Calculated properties

Zn5S3F4 [P-4m2] / r2SCAN+rVV10 / energy above competing phases: 47 meV/atom
Li$_{5}$Y$_{5}$Al$_{4}$Si$_{2}$P$_{4}$N$_{20}$ [I$\bar{4}$] / r2SCAN meta-GGA / formation energy: -1.4 eV per atom
Li5Mo7Si4N18 [P3m1], (0001) surface / r2SCAN meta-GGA / surface energy: 0.0 J/m²
Co$_{6}$Ir$_{4}$Zn$_{2}$Ga$_{7}$Al [C2/m] / DFT (PBEsol) / density: 11.88 g/cm³ / energy above competing phases: 29 meV/atom / states at Fermi level: 0.28 per eV per atom